We ran r²SCAN on TlBSe3 (Cc) and found that its highest lattice vibrational frequency is 660 cm^-1, its mean vibrational frequency is 209 cm^-1, its Debye temperature from the mean lattice vibrational frequency is 401 K, its largest gap in the phonon spectrum is 267 cm^-1, its zero-point energy is 38.9 meV per atom and its constant-volume specific heat capacity at 298 K is 0.242 J/g·K.
Measurements on Ni2TaAl (Fm-3m) find a Debye temperature of 299 K (Heusler). When Ni2TaAl (Fm-3m) is calculated with r²SCAN, the highest lattice vibrational frequency is 324 cm^-1, the mean vibrational frequency is 175 cm^-1, the Debye temperature from the mean lattice vibrational frequency is 335 K, the largest gap in the phonon spectrum is 123 cm^-1, the zero-point energy is 32.5 meV per atom and the constant-volume specific heat capacity at 298 K is 0.286 J/g·K.
We ran r²SCAN+U+rVV10 on V2Te2O7F2 (P-1, No. 2) and found that its highest lattice vibrational frequency is 1025 cm^-1, its frequency of the highest longitudinal optical (LO) mode at the Γ point is 1025 cm^-1, its mean vibrational frequency is 366 cm^-1, its Debye temperature from the mean lattice vibrational frequency is 702 K, its largest gap in the phonon spectrum is 142 cm^-1 and its zero-point energy is 68.1 meV per atom.
When NSe2 (P1) is calculated with r²SCAN+rVV10, the highest lattice vibrational frequency is 2392 cm^-1.
We ran r²SCAN on Pb2O(SeO4) (C2/m, No. 12) and found that its highest lattice vibrational frequency is 892 cm^-1, its frequency of the highest longitudinal optical (LO) mode at the Γ point is 891 cm^-1, its mean vibrational frequency is 305 cm^-1, its Debye temperature from the mean lattice vibrational frequency is 585 K, its largest gap in the phonon spectrum is 338 cm^-1 and its zero-point energy is 56.7 meV per atom.
We ran r²SCAN on K2Sn(NH2)6 (R-3, No. 148) and found that its highest lattice vibrational frequency is 3507 cm^-1, its mean vibrational frequency is 1075 cm^-1, its Debye temperature from the mean lattice vibrational frequency is 2062 K, its largest gap in the phonon spectrum is 1845 cm^-1, its zero-point energy is 199.9 meV per atom and its constant-volume specific heat capacity at 298 K is 0.953 J/g·K.
When TaSbO5 (C2/c, No. 15) is calculated with r²SCAN, the highest lattice vibrational frequency is 1001 cm^-1, the frequency of the highest longitudinal optical (LO) mode at the Γ point is 985 cm^-1, the mean vibrational frequency is 399 cm^-1, the Debye temperature from the mean lattice vibrational frequency is 765 K, the largest gap in the phonon spectrum is 52 cm^-1 and the zero-point energy is 74.1 meV per atom.
When SrCu(OH)4·H2O (P2/c, No. 13) is calculated with r²SCAN, the highest lattice vibrational frequency is 3787 cm^-1, the frequency of the highest longitudinal optical (LO) mode at the Γ point is 3787 cm^-1, the mean vibrational frequency is 941 cm^-1, the Debye temperature from the mean lattice vibrational frequency is 1805 K, the largest gap in the phonon spectrum is 1641 cm^-1 and the zero-point energy is 175.0 meV per atom.
We ran r²SCAN on Pd2Zn (Pnma, No. 62) and found that its highest lattice vibrational frequency is 237 cm^-1, its mean vibrational frequency is 144 cm^-1, its Debye temperature from the mean lattice vibrational frequency is 277 K, its largest gap in the phonon spectrum is 0 cm^-1, its zero-point energy is 26.8 meV per atom and its constant-volume specific heat capacity at 298 K is 0.257 J/g·K.
We ran r²SCAN on Rb2SrP2O6 (C2/m, No. 12) and found that its highest lattice vibrational frequency is 1150 cm^-1, its frequency of the highest longitudinal optical (LO) mode at the Γ point is 1149 cm^-1, its mean vibrational frequency is 381 cm^-1, its Debye temperature from the mean lattice vibrational frequency is 731 K, its largest gap in the phonon spectrum is 250 cm^-1 and its zero-point energy is 70.9 meV per atom.
We ran r²SCAN+U on Y3FeO6 (Cmc21, No. 36) and found that its highest lattice vibrational frequency is 680 cm^-1, its frequency of the highest longitudinal optical (LO) mode at the Γ point is 673 cm^-1, its mean vibrational frequency is 333 cm^-1, its Debye temperature from the mean lattice vibrational frequency is 640 K, its largest gap in the phonon spectrum is 17 cm^-1 and its zero-point energy is 62.0 meV per atom.
We ran r²SCAN+rVV10 on MgAu2F8 (C2/m, No. 12) and found that its highest lattice vibrational frequency is 670 cm^-1 and its frequency of the highest longitudinal optical (LO) mode at the Γ point is 670 cm^-1.
We ran r²SCAN on Nb5Ga3 (I4/mcm) and found that its highest lattice vibrational frequency is 305 cm^-1, its mean vibrational frequency is 178 cm^-1, its Debye temperature from the mean lattice vibrational frequency is 342 K, its largest gap in the phonon spectrum is 0 cm^-1, its zero-point energy is 33.1 meV per atom and its constant-volume specific heat capacity at 298 K is 0.277 J/g·K.
We ran r²SCAN on Hf7TiO16 (P-1) and found that its highest lattice vibrational frequency is 808 cm^-1, its frequency of the highest longitudinal optical (LO) mode at the Γ point is 808 cm^-1, its mean vibrational frequency is 372 cm^-1, its Debye temperature from the mean lattice vibrational frequency is 714 K, its largest gap in the phonon spectrum is 0 cm^-1 and its zero-point energy is 69.2 meV per atom.
We ran r²SCAN on sodium metaphosphate (P-1, No. 2) and found that its highest lattice vibrational frequency is 1346 cm^-1, its frequency of the highest longitudinal optical (LO) mode at the Γ point is 1345 cm^-1, its mean vibrational frequency is 477 cm^-1, its Debye temperature from the mean lattice vibrational frequency is 915 K, its largest gap in the phonon spectrum is 101 cm^-1 and its zero-point energy is 88.7 meV per atom.
When Gd2WO6 (P2/c) is calculated with r²SCAN, the highest lattice vibrational frequency is 846 cm^-1, the frequency of the highest longitudinal optical (LO) mode at the Γ point is 844 cm^-1, the mean vibrational frequency is 348 cm^-1, the Debye temperature from the mean lattice vibrational frequency is 668 K, the largest gap in the phonon spectrum is 32 cm^-1 and the zero-point energy is 64.7 meV per atom.
We ran r²SCAN on Ca2BiTaO6 (Cmc21, No. 36) and found that its highest lattice vibrational frequency is 866 cm^-1, its frequency of the highest longitudinal optical (LO) mode at the Γ point is 866 cm^-1, its mean vibrational frequency is 314 cm^-1, its Debye temperature from the mean lattice vibrational frequency is 603 K, its largest gap in the phonon spectrum is 145 cm^-1 and its zero-point energy is 58.4 meV per atom.
We ran r²SCAN+rVV10 on K4ZnAs2 (R-3m, No. 166) and found that its highest lattice vibrational frequency is 346 cm^-1, its frequency of the highest longitudinal optical (LO) mode at the Γ point is 346 cm^-1, its mean vibrational frequency is 111 cm^-1, its Debye temperature from the mean lattice vibrational frequency is 214 K, its largest gap in the phonon spectrum is 109 cm^-1 and its zero-point energy is 20.7 meV per atom.
When ScNiGe (Pnma, No. 62) is calculated with r²SCAN, the highest lattice vibrational frequency is 293 cm^-1, the mean vibrational frequency is 185 cm^-1, the Debye temperature from the mean lattice vibrational frequency is 354 K, the largest gap in the phonon spectrum is 0 cm^-1, the zero-point energy is 34.3 meV per atom and the constant-volume specific heat capacity at 298 K is 0.395 J/g·K.
We ran r²SCAN+rVV10 on sulphotsumoite (Bi3Te2S) (remark: may be too low, without LO-TO splitting) and found that its highest lattice vibrational frequency is 213 cm^-1.
We ran r²SCAN+U on SrNiRuO6 (C2) (remark: has imaginary modes; may be too low, without LO-TO splitting) and found that its highest lattice vibrational frequency is 710 cm^-1.
When CsTa(PO4)2 (C2/m, No. 12) is calculated with r²SCAN, the highest lattice vibrational frequency is 1291 cm^-1.
We ran r²SCAN+rVV10 on RbTbS2 (R-3m, No. 166) and found that its highest lattice vibrational frequency is 295 cm^-1, its frequency of the highest longitudinal optical (LO) mode at the Γ point is 295 cm^-1, its mean vibrational frequency is 159 cm^-1, its Debye temperature from the mean lattice vibrational frequency is 305 K, its largest gap in the phonon spectrum is 30 cm^-1 and its zero-point energy is 29.6 meV per atom.
We ran r²SCAN+rVV10 on BiCrSe3 (P21/m, No. 11) (remark: may be too low, without LO-TO splitting) and found that its highest lattice vibrational frequency is 261 cm^-1.
When orthorhombic strontium tin oxide (Pnma, No. 62) is calculated with r²SCAN, the highest lattice vibrational frequency is 751 cm^-1, the mean vibrational frequency is 311 cm^-1, the Debye temperature from the mean lattice vibrational frequency is 597 K, the largest gap in the phonon spectrum is 54 cm^-1, the zero-point energy is 57.9 meV per atom and the constant-volume specific heat capacity at 298 K is 0.396 J/g·K.
When AgCdInSe3 (Cm, No. 8) is calculated with r²SCAN+rVV10 (remark: may be too low, without LO-TO splitting), the highest lattice vibrational frequency is 236 cm^-1.
When InAl4S7 (Pmn21, No. 31) is calculated with r²SCAN, the highest lattice vibrational frequency is 545 cm^-1, the frequency of the highest longitudinal optical (LO) mode at the Γ point is 543 cm^-1, the mean vibrational frequency is 262 cm^-1, the Debye temperature from the mean lattice vibrational frequency is 502 K, the largest gap in the phonon spectrum is 31 cm^-1 and the zero-point energy is 48.7 meV per atom.
When Na3Y2ScSe6 (C2/m) is calculated with r²SCAN+rVV10, the highest lattice vibrational frequency is 266 cm^-1, the frequency of the highest longitudinal optical (LO) mode at the Γ point is 266 cm^-1, the mean vibrational frequency is 146 cm^-1, the Debye temperature from the mean lattice vibrational frequency is 280 K, the largest gap in the phonon spectrum is 0 cm^-1 and the zero-point energy is 27.1 meV per atom.
When Mg2Cd2TeSe3 (C2, No. 5) is calculated with r²SCAN+rVV10, the highest lattice vibrational frequency is 313 cm^-1, the frequency of the highest longitudinal optical (LO) mode at the Γ point is 313 cm^-1, the mean vibrational frequency is 151 cm^-1, the Debye temperature from the mean lattice vibrational frequency is 290 K, the largest gap in the phonon spectrum is 64 cm^-1 and the zero-point energy is 28.1 meV per atom.
We ran r²SCAN on Ca6FeN5 (P63/mcm) and found that its highest lattice vibrational frequency is 737 cm^-1, its mean vibrational frequency is 287 cm^-1, its Debye temperature from the mean lattice vibrational frequency is 551 K, its largest gap in the phonon spectrum is 93 cm^-1, its zero-point energy is 53.5 meV per atom and its constant-volume specific heat capacity at 298 K is 0.684 J/g·K.
We ran r²SCAN on Pr4NS3Cl3 (P63mc, No. 186) and found that its highest lattice vibrational frequency is 541 cm^-1, its frequency of the highest longitudinal optical (LO) mode at the Γ point is 541 cm^-1, its mean vibrational frequency is 185 cm^-1, its Debye temperature from the mean lattice vibrational frequency is 355 K, its largest gap in the phonon spectrum is 169 cm^-1 and its zero-point energy is 34.4 meV per atom.
When Hf(SO4)2 (Pnma) is calculated with r²SCAN, the highest lattice vibrational frequency is 1364 cm^-1, the frequency of the highest longitudinal optical (LO) mode at the Γ point is 1364 cm^-1, the mean vibrational frequency is 526 cm^-1, the Debye temperature from the mean lattice vibrational frequency is 1010 K, the largest gap in the phonon spectrum is 366 cm^-1 and the zero-point energy is 97.9 meV per atom.